Crystal, Symmetry, Method, Result
Li3ZnAl2, P21/m, r²SCAN, ΔE_f -0.21 eV per atom
RhSnS, P21/c, r²SCAN+rVV10, ΔE_f -0.64 eV per atom
vanadium(II) oxide (VO), Pmmn, "r²SCAN+DMFT at 600 K with no U on the anions, paramagnetic, at long wavelengths", long-wavelength refractive index from DMFT 2.31
LiSc5In3, P63/mcm, "Meep, on r²SCAN", extinction ratio of the wire-grid polariser at a wavelength of 248 nm 28.1 dB; WGP transmittance at 248 nm 44 %